Calculated properties

Mg at the Σ13 (510)[001] symmetric tilt grain boundary in fcc Cu, one solute atom per 0.98 nm² / DFT (r2SCAN) (remark: not checked against measurements) / FS segregation energy with the solute in its most stable site on either fracture surface, substitutional site in bulk Cu as zero (negative = bound): -0.93 eV
Ru at the Cu(111)/TiN(111) coincidence interface with Ti-terminated TiN, one solute atom per 0.66 nm², with TiN strained -2.4% and -2.4% to fit a 4:3 surface-cell match at 30° rotation / DFT (r2SCAN) (remark: not checked against measurements; an idealized interface, with no sites tried inside the TiN; the conductor would break within itself first) / surface segregation energy E_seg^surf relative to substitution in bulk Cu, solute on the Cu fracture surface (negative if bound): 0.14 eV